Simulation summary

[transition-state theory with Eckart tunneling on PBE0-D3(BJ)//ωB97X-D3(BJ)] the gas-phase abstraction Ni(dmap)2 + CH3 → Ni(CH3N(CH3)CH2C(CH3)O)(dmap) + CH4, dmap: 1-dimethylamino-2-propoxide (remark: not checked against measurements): log10 k at 100 °C (high-pressure limit, k in cm³ molecule⁻¹ s⁻¹) = -13.6, log10 k at 200 °C (high-pressure limit, k in cm³ molecule⁻¹ s⁻¹) = -13.4, log10 k at 300 °C (high-pressure limit, k in cm³ molecule⁻¹ s⁻¹) = -13.2, log10 k at 400 °C (high-pressure limit, k in cm³ molecule⁻¹ s⁻¹) = -13.1
[HSE06 ΔSCF on r2SCAN+rVV10 geometries] fluorine-terminated m-HfO2(001) with a bridging F density of 7.6 nm⁻², C atom (bonded to H and 2 C) of intact adsorbed hexafluoroacetylacetone (enol), θ = 0.95 nm⁻² (remark: its lab check passed, but had no case like this; one of several forms of this termination; the surface is metastable, as it has a lower form; at best metastable, as a reacted form is lower): BE(C 1s) relative to E_vac of the surface prior to adsorption (single-line experimental calibration) = 290.12 eV
[r2SCAN+rVV10] bare monoclinic ZrO2(-111), O atom (in CH3O; bonded to C, and to 2 Zr of the surface) of reacted SiMe3(OMe) (split into C3H9Si (on O) and CH3O (on Zr)), coverage 0.75 per nm² (remark: other products may be lower): internuclear distance of the oxygen-carbon bond = 1.41 Å, d_min(O_ads–Zr_surf) = 2.14 Å, O-Zr bond length to surface (max) = 2.44 Å, vertical distance above the highest heavy atom of the adsorbate-free surface = 0.2 Å
[ωB97M-V/SMD//B3LYP-D4] SiH(GeH3)(OH)-H + CH3CO3H reaction in water (Si-H bond oxidation, SiGe cluster model), 3 more waters included explicitly, 1 mol dm⁻³ etchant, oxidation proceeds stepwise (remark: this method missed its lab check): product complex (PC) electronic energy relative to infinitely separated reactants = -496.5 kJ mol⁻¹
[r2SCAN+rVV10] one O2 molecule on free-standing graphene with a divacancy, dissociated and chemisorbed (remark: bonds of the sheet break open; one such state, which may not be the lowest): net spin magnetisation = 0.00 μB
[RPBE ΔSCF on r2SCAN+rVV10 geometries] Mo(110), with half a layer of O in threefold hollows (2×1), C atom (in C3H8N; bonded to 3 H and C) of reacted Hf(NEtMe)4 (split into C9H24HfN3 (on Mo and O) and C3H8N (on Mo)), coverage 0.55 per nm² (remark: its lab check passed, but had no case like this; other products may be lower): C 1s core-level binding energy relative to EF (calibrated against one experimental peak) = 284.77 eV
[rev-vdW-DF2//r2SCAN+rVV10] SrTiO3(001) (tetragonal, TiO2-terminated), bare before adsorption of 5.0 HF per nm², 1.21 nm^2 surface supercell (remark: a rebuilt layer, which a real surface needn't reach): vacuum-level shift ΔE_vac from the unmodified surface, with the slab-interior potential as reference = 0.31 eV
[RPBE on rescaled r2SCAN geometries] Ti (P63/mmc), P trapped at a vacancy, P next to 12 Ti, including the vacancy's formation, P taken from PH3 with release of H2 (remark: not checked against measurements): E_sol (no ZPE) = -1.42 eV, energy of dissolution (r2SCAN ZPVE included) = -1.61 eV
[optB88-vdW//rev-vdW-DF2] H2 adsorbed on Si-terminated PtSi(011) (b < a < c) precovered with 12.7 Pt nm⁻², cell cross-section 1.58 nm^2 (remark: the same calculation in rev-vdW-DF2 missed its lab check on clean surfaces; the surface itself rearranges; the layer rearranges into a lower form than its reference; it may split as it lands; an adsorbed state may be short-lived; the layer is metastable; it binds differently on the clean surface): ΔE_ads relative to the clean surface (positive = weaker adsorption) = 0.03 eV
[HSE] luzonite Ga3AlAs4 (P-43m), Bi-on-As substitution, alloy with an ordered atomic arrangement: only stable charge state q = 0.00 e
[RPBE//rev-vdW-DF2] reaction TiBr* + H* → Ti* + HBr* on Si/Ti-terminated C54-TiSi2(131) (axes a < b < c) (remark: this method puts whole depositions too far uphill): ΔE_rxn (species adsorbed separately) = 2.20 eV
[rev-vdW-DF2//r2SCAN+rVV10] a-SiO2 (4.1 Si-CH3/nm²), etch step (*O)2Si(CH3)2 + HF(g) + NH3(g) → (*O)2SiF(CH3) + CH4(g) + NH3(g) (HF replacing CH3, with NH3 as the proton's relay), at the Si atom initially bonded to two O (1.64, 1.65 Å) and two C (1.84, 1.85 Å), 1.84 Å bond cleaved, 1.45 nm² surface cell (remark: not checked against measurements; one patch of a glass that a learned potential made; one site of one small amorphous model): pre-reaction coadsorption energy of the two molecules (negative values indicate binding) = -1.20 eV